{"compound": "Ni2TaTe2", "space_group": "Pnma", "system": "ultrathin sheet, 2 layers thick", "method": "r2SCAN+rVV10", "cleaving energy [J/m²]": 0.38}
{"compound": "ZrSnS2Se2", "space_group": "C2/m", "system": "sheet, 3 layers", "method": "HSE06+D3", "cleaving energy [J/m²]": 0.22}
{"compound": "TiHf2S6", "space_group": "P-31m", "system": "sheet, 1 layer", "method": "rev-vdW-DF2", "cleaving energy [J/m²]": 0.34}
{"compound": "LaFAt2", "space_group": "R3m", "system": "ultrathin sheet, 3 layers thick", "method": "rVV10", "cleaving energy [J/m²]": 0.32}
{"compound": "ScIBr", "space_group": "P2_1/m", "system": "ultrathin sheet, 4 layers thick", "method": "rVV10", "cleaving energy [J/m²]": 0.30}
{"compound": "diindium trisulfide (In2S3)", "space_group": "Cm", "system": "ultrathin sheet, 3 layers thick", "method": "HSE06+D3", "cleaving energy [J/m²]": 0.23}
{"compound": "Cu2SnCl6", "space_group": "R-3", "system": "sheet, 2 layers", "method": "r2SCAN+D3(BJ)", "cleaving energy [J/m²]": 0.27}
{"compound": "WSnS4", "space_group": "Pmmn", "system": "sheet, 2 layers", "method": "r2SCAN+rVV10+SOC", "cleaving energy [J/m²]": 0.36}
{"compound": "NbCoTe2", "space_group": "P3m1", "system": "sheet, 3 layers", "method": "DFT-LDA", "cleaving energy [J/m²]": 0.37}
{"compound": "In3GaSe3S", "space_group": "Pm", "system": "sheet, 2 layers", "method": "r2SCAN+D3(BJ)", "cleaving energy [J/m²]": 0.28}
{"compound": "SnTaSSe3", "space_group": "Pm", "system": "ultrathin sheet, 4 layers thick", "method": "optPBE-vdW", "cleaving energy [J/m²]": 0.33}
{"compound": "AgSCO3F3", "space_group": "R-3", "system": "ultrathin sheet, 2 layers thick", "method": "SevenNet-l3i5+D3(BJ) (machine-learned potential)", "cleaving energy [J/m²]": 0.13}
{"compound": "ScSiSe3", "space_group": "R-3", "system": "sheet, 4 layers", "method": "MACE-MPA-0+D3(BJ) (machine-learned potential)", "cleaving energy [J/m²]": 0.36}
{"compound": "SnGaTe", "space_group": "R-3m", "system": "ultrathin sheet, 2 layers thick", "method": "r2SCAN+D3(BJ)", "cleaving energy [J/m²]": 0.25}
{"compound": "InGaSSe", "space_group": "P3m1", "system": "sheet, 4 layers", "method": "rVV10", "cleaving energy [J/m²]": 0.34}
{"compound": "ruthenium diselenide (RuSe2)", "space_group": "C2/m", "system": "ultrathin sheet, 1 ML", "method": "r2SCAN+D3(BJ)", "cleaving energy [J/m²]": 0.46}